Simulation summary

Nb(001) surface in Im3̄m, cubic, t_film = 16.5 Å / optB86b-vdW / electron work function: 3.79 eV [experiment: work function = 4.02 eV (bcc, single crystal, (001) face)]